First-principles data

Calculations on the (11-2) surface of C3H5LiO4 [P21/c, No. 14] (outermost layer H (out of Li2H5CO), subsurface Li2H4CO (out of Li2H5CO) and HO3) with r2SCAN+rVV10 yield a specific surface energy of 0.33 J m⁻².
With DFT (r2SCAN), we obtain for the (10-10) surface of TaNiP8 [P-31c] (ending in TaP4 over 2 P) a specific surface energy of 1.13 J m⁻².
Calculations on the (100) surface of Cu3AsS4 [P-43m, No. 215] (outermost layer a half layer of Cu, subsurface 2 S) with DFT (r2SCAN) yield a specific surface energy of 0.47 J m⁻².
With DFT (r2SCAN), we obtain for the (023) surface of InV2O5 (indium vanadium oxide) [Cmcm, No. 63] (outermost layer O, subsurface O, O, O, In and V2O) a specific surface energy of 0.84 J m⁻².
Calculations on the (0001) surface of ZrNb3C4 [R-3m] (ending in half a plane of Nb over C, Nb, C and Zr) with DFT (r2SCAN) yield a specific surface energy of 3.49 J m⁻².
With DFT (r2SCAN), we obtain for the (111) surface of Ni2VAl [Fm-3m] (ending in half a plane of Al over Ni) a specific surface energy of 2.31 J m⁻².
Calculations on the (101) surface of CdIn2GeAs4 [I-42m] (ending in half a plane of Cd over As) with r2SCAN+rVV10 yield a specific surface energy of 0.86 J m⁻².
Calculations on the (110) surface of intermetallic ScMn2 [Cmcm, No. 63] (outermost layer Sc2Mn, subsurface 2 Mn) with DFT (r2SCAN) yield a specific surface energy of 1.57 J m⁻².
Calculations on the (20-1) surface of BaCF [C2/m, No. 12] (outermost layer F, subsurface C) with DFT (r2SCAN) yield a specific surface energy of 0.35 J m⁻².
With DFT (r2SCAN), we obtain for the (101) surface of BaPd2Sb2 (barium palladium antimonide) [P4/nmm, No. 129] (outermost layer PdSb, subsurface PdSb and 2 Ba) a specific surface energy of 0.73 J m⁻².
With DFT (r2SCAN), we obtain for the (10-11) surface of intermetallic Co3Ga4 [R-3m, No. 166] (outermost layer Ga, subsurface Co, Ga, Co, Ga and Co) a specific surface energy of 1.60 J m⁻².
With DFT (r2SCAN), we obtain for the (210) surface of orthorhombic TiLa2O5 (outermost layer O, subsurface 2 O) a specific surface energy of 0.67 J m⁻².
With r2SCAN+rVV10, we obtain for the (0001) surface of ilmenite-type SnTiO3 [R-3, No. 148] (outermost layer Sn, subsurface 3 O) a specific surface energy of 0.14 J m⁻².
Calculations on the (001) surface of intermetallic CaAl4 [I4/mmm, No. 139] (outermost layer a half layer of Ca, subsurface Al) with DFT (r2SCAN) yield a specific surface energy of 0.97 J m⁻².
Calculations on the (100) surface of NaKGeO3 [Pna21, No. 33] (outermost layer Na (out of KNaGeO), subsurface O, KGeO (out of KNaGeO), O, O and KNaGeO) with DFT (r2SCAN) yield a specific surface energy of 0.69 J m⁻².
With DFT (r2SCAN), we obtain for the (010) surface of KYbB4H16 [C2/c, No. 15] (outermost layer 2 H, subsurface 2 H, a half layer of H, 2 B and 2 H) a specific surface energy of 0.10 J m⁻².